Relaxed structures from a DFT study of these cases:
- C on O's site with added H near the interface of amorphous HfO2 on amorphous InGaZn4O7
- C on O's site near the interface of amorphous HfO2 on amorphous InGaZn4O7

They can include metastable forms and reference structures, such as a clean host or a free molecule. Learned potentials proposed many of the starting structures, and made any amorphous part.

A periodic cell (CGa11HHf40In11O156Zn44, charge +7), relaxed in r2SCAN:
264
Lattice="11 0 0 0 11 0 0 0 26.5684" pbc="T T T"
O 4.486 8.604 0.101
O 0.072 7.08 0.495
O 3.072 6.44 0.595
In 1.633 2.414 0.819
O 6.956 8.92 0.757
O 9.858 9.46 0.781
Zn 7.45 7.035 1.004
Zn 0.337 10.703 0.998
Zn 6.06 1.725 1.335
O 6.316 5.467 1.258
Zn 2.919 8.314 1.304
O 1.48 4.39 1.406
In 8.134 10.485 1.454
O 5.294 10.918 1.472
O 1.924 9.843 1.695
Zn 4.541 5.9 1.817
O 0.025 1.464 1.995
Zn 10.295 7.924 2.078
Zn 3.472 10.934 2.117
O 7.942 1.361 2.266
Zn 5.733 9.113 2.32
O 2.78 1.721 2.427
O 9.082 4.008 2.512
Zn 7.107 4.239 2.54
O 5.571 3.123 2.571
Ga 9.463 2.249 2.705
O 8.581 7.17 2.67
O 4.496 7.742 2.693
Zn 1.672 5.119 3.115
O 7.184 9.873 3.519
O 3.606 5.382 3.594
Zn 1.139 1.624 3.678
In 3.875 3.089 3.651
O 0.264 6.353 3.65
In 9.214 5.565 3.925
O 10.371 9.069 3.908
O 4.105 10.394 3.991
Zn 8.293 8.5 4.237
O 1.861 3.371 4.286
Ga 3.942 7.102 4.294
Zn 5.888 0.085 4.351
O 10.061 1.743 4.488
O 7.294 4.732 4.486
O 2.357 8.128 4.591
Ga 0.53 7.843 4.677
Zn 10.123 10.822 4.71
O 5.117 1.896 4.995
Ga 2.775 9.91 5.059
O 1.357 0.191 5.173
Zn 6.485 3.213 5.254
Zn 1.045 4.404 5.622
O 8.417 7.087 5.552
O 10.121 4.77 5.736
O 5.057 7.149 5.797
Zn 6.777 5.959 5.945
Zn 9.622 2.896 6.058
O 9.007 10.294 6.243
O 6.055 10.684 6.405
O 0.322 7.826 6.547
O 7.82 2.297 6.668
O 5.557 4.419 6.677
Zn 5.534 8.822 6.726
Ga 1.197 1.215 6.758
Zn 4.74 1.261 6.75
O 2.207 5.484 6.791
O 3.275 9.254 6.782
Ga 7.725 0.416 6.933
O 0.54 2.887 7.006
Zn 4.133 5.603 6.978
In 9.608 6.336 7.117
Zn 2.133 7.465 7.303
Zn 10.386 9.384 7.298
O 2.892 1.05 7.54
O 0.205 0.087 7.84
O 7.798 5.424 7.891
Zn 1.185 4.412 8.16
Ga 2.929 10.3 8.228
In 6.716 3.53 8.276
O 5.232 2.017 8.455
O 6.538 8.267 8.469
O 3.622 7.051 8.555
O 10.8 5.578 8.742
O 9.563 8.027 8.702
O 7.686 0.287 8.788
Zn 3.432 2.173 9.351
In 8.133 9.396 9.372
O 4.394 10.337 9.375
In 6.941 6.351 9.542
Zn 4.835 8.469 9.493
O 1.778 9.623 9.491
Ga 0.582 0.115 9.649
O 2.54 4.07 9.604
Zn 5.842 0.683 9.717
O 5.521 4.71 9.726
O 10.432 2.666 9.862
Ga 10.146 6.7 10.001
In 3.816 5.771 10.182
O 7.401 3.003 10.305
O 1.934 1.167 10.358
H 2.056 3.872 10.418
O 9.958 10.881 10.504
C 10.879 3.333 10.7
Zn 8.354 1.279 10.758
O 5.44 7.146 10.799
O 8.611 5.919 10.86
O 4.249 2.051 11.156
In 3.124 10.494 11.191
O 6.786 0.231 11.336
Zn 5.631 3.396 11.297
O 0.071 7.468 11.327
O 8.324 8.614 11.331
O 0.353 4.051 11.486
Zn 8.368 4.092 11.624
In 10.328 9.325 11.842
O 4.696 9.36 11.932
O 3.219 6.421 12.102
Zn 6.738 9.394 12.117
Zn 1.747 7.708 12.257
O 1.491 9.729 12.286
Zn 2.78 2.043 12.413
O 8.952 2.331 12.408
Zn 8.324 6.963 12.594
Ga 4.745 7.616 12.576
O 5.05 4.265 13.033
Zn 6.007 0.559 13.109
O 0.997 1.615 13.112
Zn 10.148 1.096 13.166
O 6.472 7.226 13.364
O 8.128 4.668 13.529
O 4.08 0.834 13.634
Zn 3.363 5.134 13.642
O 10.015 10.204 13.697
O 7.025 9.976 13.949
O 6.548 2.205 14.007
O 2.743 3.275 14.046
Zn 6.298 5.302 14.036
Zn 1.4 10.791 13.953
O 1.419 7.536 14.1
Ga 8.252 2.868 14.221
O 9.445 7.096 14.167
O 4.243 7.978 14.346
Hf 4.718 2.64 14.701
Zn 10.819 8.363 14.782
Hf 0.86 2.738 14.941
O 10.706 4.481 14.892
O 9.686 1.96 15.072
Zn 0.911 5.882 15.058
Hf 8.546 10.197 15.281
Zn 4.054 10.749 15.265
Hf 9.016 5.582 15.425
O 2.832 5.732 15.432
Hf 6.108 8.068 15.431
O 2.333 9.837 15.355
O 1.018 0.933 15.656
O 6.962 6.077 15.782
Hf 2.779 7.854 15.812
O 4.969 4.225 15.92
O 8.05 3.734 16.055
O 7.909 8.587 16.097
O 5.461 9.857 16.199
O 7.654 0.674 16.27
O 4.775 1.452 16.311
O 10.382 9.524 16.302
O 0.822 7.305 16.462
O 1.754 3.386 16.663
O 4.714 7.345 16.831
Hf 1.226 10.549 17.138
Hf 3.264 4.665 17.174
Hf 8.863 2.081 17.283
O 9.569 6.066 17.296
Hf 6.565 4.713 17.402
Hf 5.952 0.344 17.548
O 2.599 8.979 17.64
Hf 10.407 7.869 17.794
O 10.434 0.898 17.967
O 2.191 0.922 18.121
O 10.209 3.464 18.126
O 2.858 6.26 18.29
O 4.879 4.312 18.416
Hf 0.988 2.423 18.477
O 7.61 3.273 18.47
Hf 4.077 8.026 18.619
O 7.778 0.675 18.711
O 7.428 5.923 18.751
O 8.746 8.746 18.751
O 0.229 9.586 18.77
O 5.034 9.949 18.795
O 2.374 3.87 19.095
O 5.31 1.609 19.179
Hf 9.147 4.883 19.263
O 0.502 7.147 19.394
Hf 9.462 10.607 19.563
O 5.63 7.484 19.823
Hf 4.249 3.275 20.083
Hf 1.831 5.681 20.108
Hf 7.67 7.774 20.174
Hf 4.504 0.012 20.435
O 0.81 2.041 20.447
Hf 7.287 2.05 20.435
O 2.542 10.371 20.42
O 2.948 7.634 20.471
Hf 1.177 8.867 20.467
O 10.945 4.72 20.557
O 9.168 1.28 20.695
O 9.043 6.473 20.716
O 8.602 3.747 20.79
O 5.947 3.532 21.038
O 3.492 1.686 21.125
O 3.566 4.983 21.128
O 8.48 9.58 21.141
O 10.977 10.443 21.072
O 6.325 0.459 21.287
Hf 10.267 2.771 21.556
Hf 4.8 7.458 21.719
Hf 1.734 0.732 21.792
O 4.771 9.528 21.828
O 10.969 8.022 22.047
O 6.815 8.048 22.09
O 1.433 5.987 22.213
Hf 10.2 5.936 22.373
O 5.773 5.939 22.644
O 7.635 2.367 22.652
Hf 6.626 10.075 22.732
O 1.789 9.68 22.839
Hf 9.942 9.88 22.825
O 10.967 1.219 22.881
O 1.768 3.274 22.891
Hf 6.637 4.119 22.921
Hf 3.017 4.694 23.103
O 10.344 4.003 23.159
O 8.309 5.553 23.251
O 3.562 7.28 23.293
Hf 1.533 7.7 23.479
O 8.352 10.901 23.507
O 4.692 3.518 23.584
O 2.516 0.988 23.686
O 8.853 8.327 23.775
Hf 7.178 7.082 24.061
O 5.778 0.518 24.158
O 10.96 6.684 24.404
O 6.01 8.826 24.428
Hf 0.62 2.474 24.48
Hf 7.813 1.537 24.609
O 10.945 9.583 24.613
Hf 4.165 1.896 24.799
O 2.491 5.708 24.795
O 7.341 3.652 24.895
Zn 9.25 4.172 24.909
Hf 1.97 10.434 24.878
O 9.628 2.075 25.014
O 5.679 6.109 25.232
O 2.252 8.439 25.253
Hf 4.007 7.175 25.392
O 2.495 2.895 25.537
Hf 9.922 8.06 25.591
O 3.731 0.039 25.749
O 0.062 4.081 25.71
O 8.313 6.874 25.82
O 0.932 0.82 25.98
Hf 5.625 10.168 25.997
Zn 6.03 4.388 26.184
O 7.33 0.397 26.259
O 5.288 2.569 26.288
Hf 1.196 5.584 26.382

A periodic cell (CGa11HHf40In11O156Zn44, charge +7), relaxed in r2SCAN:
264
Lattice="11 0 0 0 11 0 0 0 26.5684" pbc="T T T"
O 4.478 8.571 0.085
O 0.05 7.105 0.518
O 3.038 6.435 0.576
In 1.574 2.446 0.807
O 6.897 8.953 0.817
O 9.798 9.501 0.762
Zn 7.404 7.07 1.017
Zn 0.27 10.751 0.99
Zn 2.865 8.347 1.229
O 6.255 5.511 1.253
Zn 5.934 1.744 1.369
O 1.409 4.421 1.399
In 8.081 10.53 1.477
O 5.192 10.938 1.496
O 1.881 9.884 1.617
Zn 4.486 5.944 1.851
O 10.932 1.514 1.991
Zn 10.24 7.995 2.07
Zn 3.374 10.971 2.2
O 7.846 1.421 2.268
Zn 5.661 9.153 2.356
O 2.673 1.781 2.478
O 5.404 3.203 2.516
O 8.977 4.057 2.546
Zn 6.997 4.237 2.533
Ga 9.374 2.297 2.718
O 8.54 7.231 2.683
O 4.372 7.82 2.695
Zn 1.585 5.158 3.097
O 7.1 9.955 3.529
O 3.503 5.472 3.61
Zn 1.031 1.76 3.686
In 3.771 3.171 3.695
O 0.212 6.345 3.793
In 9.093 5.626 3.943
O 10.304 9.118 3.869
O 4.002 10.501 4.089
Ga 3.744 7.221 4.286
Zn 8.247 8.614 4.25
Zn 5.813 0.172 4.36
O 1.76 3.48 4.385
O 9.996 1.833 4.508
O 7.138 4.782 4.459
Ga 0.425 7.911 4.734
O 2.233 8.28 4.683
Zn 10.142 10.882 4.734
O 5.05 2.017 5.022
O 1.243 0.276 5.211
Ga 2.708 10.025 5.222
Zn 6.433 3.287 5.353
O 8.135 7.166 5.523
Zn 0.893 4.675 5.626
Zn 6.486 6.108 5.725
O 9.925 4.921 5.813
O 4.851 7.27 5.786
Zn 9.543 3.006 6.082
O 9.019 10.3 6.213
O 6.021 10.786 6.408
O 0.083 7.907 6.563
Zn 4.644 1.271 6.735
Ga 1.125 1.448 6.68
O 7.754 2.342 6.705
Zn 5.362 8.954 6.733
O 5.484 4.636 6.78
Ga 7.745 0.416 6.914
O 2.028 5.756 6.867
O 0.468 3.117 7.003
Zn 3.97 5.791 7.029
O 3.245 9.465 6.957
In 9.352 6.573 7.095
O 2.799 1.176 7.462
Zn 10.372 9.568 7.481
Zn 1.899 7.739 7.575
O 10.86 0.617 7.801
Zn 1.185 4.548 8.201
O 7.896 5.314 8.177
In 6.603 3.589 8.306
O 6.394 8.27 8.345
O 5.16 2.023 8.481
Ga 2.652 10.523 8.454
O 7.753 0.196 8.744
O 3.523 7.064 8.701
O 9.315 8.023 8.711
O 1.166 9.371 8.736
H 9.73 4.899 8.842
O 10.509 5.49 8.871
Zn 3.326 2.344 9.282
Zn 4.721 8.426 9.421
Zn 5.843 0.549 9.506
Ga 0.247 1.049 9.497
O 2.363 4.017 9.622
In 6.833 6.373 9.587
O 4.182 10.281 9.566
In 7.746 9.306 9.708
O 1.986 0.803 9.933
O 5.419 4.825 9.913
O 10.816 2.996 10.209
In 3.512 5.624 10.197
Ga 9.963 6.903 10.175
O 7.272 2.944 10.31
O 10.13 0.253 10.689
Zn 8.221 1.228 10.666
In 0.281 9.399 10.684
O 0.648 7.314 10.79
O 5.937 7.777 10.866
C 0.294 3.724 11.005
O 8.583 5.846 10.983
O 4.061 2.015 11.144
O 9.23 8.581 11.133
O 6.88 10.858 11.06
Zn 5.553 3.335 11.331
In 3.526 10.904 11.539
Zn 8.321 3.933 11.638
O 0.595 4.477 11.82
O 3.584 6.551 12.075
O 1.827 9.724 12.083
Zn 1.935 7.658 12.239
O 8.864 2.187 12.412
Zn 2.657 2.337 12.439
Ga 5.077 7.836 12.581
O 4.861 9.724 12.607
Zn 10.192 0.842 12.685
Zn 8.193 6.445 12.782
Zn 8.865 8.922 12.916
Zn 6.42 0 12.956
O 0.904 1.685 12.963
O 5.059 4.077 13.066
O 6.507 7.033 13.525
O 3.674 0.872 13.636
O 8.033 4.505 13.577
Zn 3.491 5.177 13.617
O 10.248 10.134 13.714
O 6.494 1.806 13.858
O 7.525 9.744 13.943
Zn 1.355 10.744 13.863
O 1.48 7.335 14.002
O 2.655 3.376 14.061
Ga 8.183 2.619 14.215
O 9.393 7.087 14.199
Zn 6.18 5.126 14.292
O 4.339 7.952 14.378
Hf 4.697 2.419 14.615
Zn 4.14 10.173 14.573
Zn 10.976 8.296 14.707
Hf 0.781 2.628 14.891
O 10.69 4.411 14.851
Zn 0.992 5.727 15.042
O 9.657 1.84 15.135
O 2.284 9.661 15.221
O 2.922 5.682 15.427
Hf 9.056 5.469 15.49
Hf 6.256 8.037 15.506
Hf 8.795 10.268 15.465
O 1.064 0.829 15.568
O 5.055 4.182 15.806
Hf 2.843 7.755 15.803
O 7.077 6.064 15.905
O 5.46 9.905 15.955
O 8.037 3.661 16.06
O 7.637 0.688 16.241
O 4.831 1.546 16.345
O 7.922 8.752 16.31
O 10.509 9.42 16.305
O 0.853 7.194 16.387
O 1.704 3.33 16.619
O 4.827 7.34 16.842
Hf 3.294 4.54 17.111
Hf 1.339 10.473 17.07
Hf 8.863 2.041 17.316
O 9.626 5.991 17.322
Hf 5.918 0.301 17.416
Hf 6.592 4.651 17.432
O 2.646 8.894 17.577
Hf 10.498 7.8 17.787
O 10.449 0.825 17.9
O 2.233 0.873 18.074
O 10.217 3.402 18.157
O 2.916 6.169 18.222
Hf 1.008 2.355 18.442
O 4.889 4.216 18.367
O 7.634 3.241 18.513
Hf 4.123 7.959 18.609
O 7.813 0.619 18.683
O 0.313 9.543 18.74
O 5.026 9.892 18.692
O 7.458 5.869 18.784
O 8.863 8.655 18.784
O 2.4 3.793 19.058
O 5.333 1.548 19.158
Hf 9.164 4.83 19.299
O 0.564 7.089 19.378
Hf 9.512 10.559 19.538
O 5.681 7.472 19.818
Hf 4.273 3.192 20.061
Hf 1.874 5.609 20.077
Hf 7.723 7.741 20.193
O 0.851 1.967 20.414
Hf 7.31 1.989 20.429
O 2.989 7.563 20.439
O 2.573 10.308 20.393
Hf 4.534 10.952 20.365
O 10.985 4.669 20.546
Hf 1.213 8.816 20.453
O 9.205 1.24 20.671
O 8.627 3.699 20.83
O 9.069 6.42 20.758
O 5.963 3.478 21.019
O 3.526 1.608 21.114
O 3.582 4.912 21.106
O 8.526 9.539 21.119
O 0.013 10.389 21.056
O 6.341 0.394 21.251
Hf 10.325 2.727 21.53
Hf 4.83 7.424 21.705
Hf 1.766 0.668 21.784
O 4.776 9.488 21.799
O 0.008 7.982 22.045
O 6.836 8.04 22.103
O 1.46 5.949 22.2
Hf 10.228 5.898 22.397
O 5.824 5.904 22.601
O 7.605 2.299 22.654
O 1.827 9.649 22.844
Hf 9.939 9.839 22.798
Hf 6.588 10.066 22.753
O 10.985 1.181 22.854
O 1.782 3.232 22.854
Hf 6.646 4.069 22.916
O 10.378 3.956 23.145
Hf 3.02 4.655 23.084
O 8.344 5.497 23.31
O 3.594 7.254 23.283
Hf 1.564 7.667 23.472
O 8.345 10.841 23.511
O 4.698 3.488 23.569
O 2.492 0.968 23.696
O 8.905 8.254 23.737
Hf 7.196 7.06 24.047
O 5.763 0.49 24.15
O 10.991 6.66 24.437
O 6.025 8.806 24.446
Hf 0.626 2.448 24.455
Hf 7.813 1.498 24.607
O 10.938 9.586 24.606
Hf 4.15 1.88 24.797
O 2.491 5.686 24.773
O 7.329 3.603 24.899
Zn 9.247 4.125 24.884
Hf 1.955 10.414 24.894
O 9.631 2.042 24.988
O 5.685 6.071 25.194
O 2.249 8.411 25.253
Hf 4.016 7.135 25.383
O 2.487 2.886 25.527
Hf 9.923 8.072 25.591
O 3.722 0.019 25.737
O 0.061 4.058 25.702
O 8.281 6.947 25.842
O 0.92 0.829 25.98
Hf 5.602 10.149 26.012
Zn 6.017 4.377 26.187
O 7.299 0.381 26.259
O 5.262 2.564 26.281
Hf 1.163 5.608 26.349

A periodic cell (CGa11HHf40In11O156Zn44, charge +7), relaxed in r2SCAN:
264
Lattice="11 0 0 0 11 0 0 0 26.5684" pbc="T T T"
O 4.489 8.572 0.099
O 0.063 7.098 0.538
O 3.051 6.431 0.586
In 1.562 2.435 0.807
O 6.924 8.948 0.816
O 9.811 9.495 0.774
Zn 7.436 7.059 1.023
Zn 0.291 10.737 1.002
Zn 2.857 8.335 1.22
Zn 5.967 1.717 1.347
O 6.267 5.517 1.255
O 1.447 4.412 1.412
In 8.098 10.519 1.485
O 5.197 10.916 1.546
O 1.873 9.851 1.676
Zn 4.499 5.941 1.856
O 10.934 1.499 2.01
Zn 10.233 7.993 2.083
Zn 3.384 10.914 2.248
O 7.852 1.371 2.334
Zn 5.687 9.109 2.34
O 2.683 1.73 2.45
O 5.442 3.201 2.475
Zn 7.019 4.261 2.539
O 8.988 4.028 2.569
O 8.549 7.207 2.703
O 4.375 7.806 2.699
Ga 9.377 2.269 2.763
Zn 1.612 5.141 3.114
In 3.791 3.129 3.607
O 7.069 9.884 3.596
Zn 1.05 1.698 3.683
O 3.529 5.444 3.657
O 0.232 6.269 3.88
O 10.3 9.065 3.905
In 9.094 5.601 3.977
O 3.965 10.442 4.19
Zn 5.788 0.11 4.348
Ga 3.784 7.214 4.296
Zn 8.243 8.564 4.318
O 1.81 3.413 4.373
O 9.982 1.779 4.546
O 7.143 4.782 4.479
O 2.232 8.211 4.713
Ga 0.411 7.863 4.779
Zn 10.108 10.827 4.776
O 5.099 1.934 4.906
O 1.18 0.216 5.18
Zn 6.497 3.201 5.257
Ga 2.629 9.971 5.276
Zn 0.854 4.578 5.59
O 8.242 7.113 5.584
O 9.907 4.824 5.813
O 4.866 7.161 5.815
Zn 6.606 6.016 5.938
Zn 9.545 2.932 6.146
O 8.927 10.205 6.223
Zn 3.87 5.293 6.549
Zn 4.465 1.384 6.587
O 5.437 4.378 6.629
O 0.137 7.912 6.632
O 5.905 10.769 6.6
Ga 1.045 1.401 6.656
O 7.731 2.274 6.719
Zn 5.335 8.861 6.69
O 2.083 5.654 6.787
Ga 7.728 0.373 6.929
O 0.504 3.103 6.98
O 3.052 9.32 7.033
In 9.428 6.435 7.177
O 2.721 1.016 7.361
Zn 2.004 7.57 7.388
Zn 10.286 9.494 7.547
O 10.687 0.649 7.702
O 7.62 5.399 7.921
Zn 1.05 4.548 8.249
In 6.558 3.537 8.288
O 6.24 8.242 8.333
O 5.018 2.066 8.371
Ga 2.577 10.458 8.492
O 7.586 0.164 8.805
Zn 5.649 0.304 8.798
O 10.639 5.742 8.777
O 9.18 8.078 8.785
O 0.874 9.72 9.042
O 3.013 7.326 9.136
Zn 3.284 2.379 9.292
Ga 0.281 0.666 9.409
Zn 4.618 8.343 9.449
O 4.171 10.265 9.527
O 2.352 4.046 9.581
In 6.85 6.341 9.577
In 7.634 9.23 9.731
O 2.04 0.899 9.903
O 5.389 4.847 9.857
H 1.44 7.383 10.035
O 10.734 2.97 10.099
Ga 9.986 6.852 10.102
In 3.488 5.613 10.195
O 7.242 2.94 10.288
Zn 8.156 1.221 10.661
O 10.123 0.259 10.753
O 0.803 7.35 10.793
O 6.033 7.838 10.831
C 0.123 3.705 10.918
O 8.556 5.82 10.931
In 0.154 9.42 11.11
O 4.058 2.102 11.167
Zn 5.576 3.362 11.324
O 9.374 8.277 11.375
O 7.427 10.569 11.385
In 3.563 0.017 11.482
Zn 8.328 3.976 11.637
O 0.427 4.457 11.746
O 3.708 6.579 12.079
O 1.917 9.806 12.155
O 8.834 2.229 12.395
Zn 2.636 2.472 12.397
Zn 2.277 7.858 12.372
O 4.912 9.796 12.493
Ga 5.2 7.898 12.566
Zn 8.517 9.458 12.603
Zn 10.216 0.96 12.725
Zn 8.414 6.7 12.73
Zn 6.367 0.062 13.034
O 0.947 1.733 12.987
O 5.106 4.113 13.058
O 6.61 7.072 13.483
O 8.092 4.531 13.588
O 10.1 10.151 13.601
O 3.659 0.869 13.654
Zn 3.574 5.219 13.655
O 6.489 1.836 13.852
Zn 1.642 10.975 13.903
O 1.458 7.458 13.976
O 2.696 3.406 14.073
O 7.343 9.669 14.08
Ga 8.194 2.666 14.202
Zn 6.279 5.179 14.205
O 9.484 7.029 14.306
O 4.372 8.043 14.325
Hf 4.697 2.47 14.632
Zn 10.908 8.419 14.557
Zn 4.218 10.192 14.597
Hf 0.797 2.695 14.914
O 10.736 4.453 14.874
Zn 0.964 5.848 14.98
O 9.681 1.905 15.115
O 2.337 9.731 15.25
O 2.91 5.747 15.4
Hf 9.064 5.462 15.492
Hf 6.307 8.059 15.488
Hf 8.768 10.216 15.457
O 1.066 0.886 15.595
O 5.029 4.215 15.79
Hf 2.847 7.816 15.81
O 7.066 6.07 15.891
O 5.472 9.906 16.02
O 8 3.641 16.062
O 7.67 0.668 16.238
O 4.866 1.56 16.335
O 10.526 9.445 16.253
O 0.907 7.236 16.403
O 7.959 8.709 16.37
O 1.728 3.361 16.633
O 4.81 7.372 16.811
Hf 3.292 4.594 17.097
Hf 1.339 10.501 17.074
Hf 8.868 2.049 17.304
O 9.642 5.998 17.336
Hf 5.937 0.315 17.437
Hf 6.587 4.651 17.412
O 2.658 8.926 17.598
Hf 10.509 7.81 17.745
O 10.455 0.838 17.912
O 2.238 0.894 18.086
O 10.221 3.413 18.146
O 2.933 6.196 18.24
O 4.881 4.219 18.349
Hf 1.014 2.378 18.449
O 7.64 3.246 18.512
Hf 4.14 7.976 18.599
O 7.814 0.629 18.684
O 0.315 9.555 18.722
O 5.046 9.909 18.718
O 7.454 5.87 18.767
O 8.884 8.674 18.809
O 2.396 3.821 19.067
O 5.338 1.562 19.167
Hf 9.161 4.843 19.285
O 0.565 7.102 19.365
Hf 9.519 10.571 19.534
O 5.688 7.478 19.82
Hf 4.273 3.21 20.054
Hf 1.878 5.631 20.078
Hf 7.729 7.756 20.194
O 0.845 1.983 20.421
Hf 7.312 2.002 20.425
O 2.992 7.583 20.445
Hf 1.214 8.823 20.435
O 2.574 10.321 20.401
Hf 4.537 10.966 20.379
O 10.98 4.685 20.557
O 9.202 1.246 20.678
O 8.626 3.709 20.829
O 9.064 6.426 20.755
O 5.963 3.487 21.023
O 3.521 1.628 21.111
O 3.592 4.932 21.107
O 8.511 9.56 21.142
O 0.012 10.391 21.053
O 6.343 0.413 21.266
Hf 10.314 2.734 21.534
Hf 4.832 7.43 21.705
Hf 1.766 0.68 21.781
O 4.787 9.496 21.806
O 0.011 7.986 22.042
O 6.84 8.039 22.11
O 1.466 5.958 22.205
Hf 10.236 5.899 22.381
O 5.821 5.91 22.614
O 7.618 2.308 22.665
Hf 6.611 10.068 22.745
Hf 9.945 9.845 22.802
O 10.987 1.185 22.859
O 1.794 3.244 22.868
Hf 6.654 4.077 22.915
O 1.825 9.657 22.851
Hf 3.034 4.667 23.084
O 10.386 3.959 23.155
O 8.35 5.504 23.305
O 3.598 7.261 23.288
Hf 1.567 7.675 23.471
O 8.356 10.844 23.538
O 4.706 3.492 23.575
O 2.499 0.973 23.696
O 8.912 8.259 23.746
Hf 7.203 7.062 24.05
O 5.776 0.493 24.161
O 0.006 6.661 24.448
Hf 0.632 2.455 24.455
O 6.037 8.815 24.455
Hf 7.814 1.508 24.615
O 10.947 9.582 24.611
Hf 4.154 1.883 24.797
O 2.507 5.684 24.785
O 7.335 3.614 24.904
Zn 9.255 4.133 24.888
Hf 1.961 10.416 24.888
O 9.635 2.049 24.996
O 5.693 6.079 25.205
O 2.258 8.415 25.26
Hf 4.025 7.138 25.385
O 2.488 2.877 25.537
Hf 9.939 8.063 25.593
O 3.73 0.016 25.744
O 0.07 4.057 25.72
O 8.298 6.935 25.845
O 0.921 0.817 25.989
Hf 5.606 10.151 26.012
Zn 6.021 4.378 26.191
O 7.281 0.416 26.3
O 5.267 2.564 26.28
Hf 1.177 5.603 26.358
